{"formula": "monoclinic HfO2", "sg": "P21/c", "case": "F on O's site next to Sr on Hf's site, charge 0, spin 1/2, on the O site with 3 Hf at a mean 2.08 Å, about C1 symmetry, nucleus: Sr with 1 F at 2.30 Å and 6 O at 2.31 to 2.47 Å, part of the defect, 2.37 Å from the atom with the most spin", "xc": "PBEsol on HSE06 geometries", "remark": "this charge is never the stable one", "Voronoi spin population of the atom [electrons]": 0.019}